Computed values

reaction Rh(EtCp)(cod)* + O* → Rh(cyclo[CH2CH2CHCHCH2CHCHCH])(EtCp)* + OH* on Rh(111), cod: 1,5-cyclooctadiene by harmonic transition-state theory on RPBE//rev-vdW-DF2 -> log₁₀(k1/s⁻¹), forward step, per site with θ = 1 for each adsorbed reactant, T = 200 °C -4.5, log₁₀(k1/s⁻¹), forward step, per site with θ = 1 for each adsorbed reactant, T = 300 °C -1.5, log₁₀(k1/s⁻¹), forward step, per site with θ = 1 for each adsorbed reactant, T = 400 °C 0.6, log10 of the reverse rate coefficient in s⁻¹ per surface site at 300 °C, for unit coverages of the reacting species -1.2